Simulation summary

Within r2SCAN, AuScS2 in P2/c is found to have an effective hole mass along the crystallographic c axis of 0.33 m₀, a mh* normal to the bc plane of 1.1 m₀ and a m*h,b of 1.2 m₀.
Within r2SCAN+rVV10, Cs2LiInBr6 in R-3m is found to have a hole effective mass in the ab plane of 2.1 m₀ and an effective hole mass along the crystallographic c axis of 6.1 m₀.